DFT results

antifluorite lithium oxide, electron transport by HSE06 + spin-orbit coupling => S at carrier concentration 1e+18 cm⁻³ and T = 300 K -504 μV K⁻¹, S at carrier concentration 1e+19 cm⁻³ and T = 300 K -308 μV K⁻¹, S at carrier concentration 1e+20 cm⁻³ and T = 300 K -131 μV K⁻¹, S at carrier concentration 1e+21 cm⁻³ and T = 300 K -33 μV K⁻¹
Sc4O4S3 in Amm2 by r2SCAN (remark: without LO-TO splitting) => highest optical phonon frequency at Γ 600 1/cm